First-principles data

GGA-PBEsol gives RbK2V3Cl18 [Imm2] a ΔE_mix vs. F-43m KVCl6 and F-43m RbVCl6 of -0.037 meV per atom.

GGA-PBEsol gives Rb2KV3Cl18 [Imm2, orthorhombic] a ΔE_mix vs. F-43m KVCl6 and F-43m RbVCl6 of 0.014 meV per atom.